Calculated properties

CaRh4In8 (space group No. 139) | r²SCAN | average Bader volume of Ca 14.4 Å³ | average Bader volume of Rh 20.2 Å³ | average Bader volume of In 20.2 Å³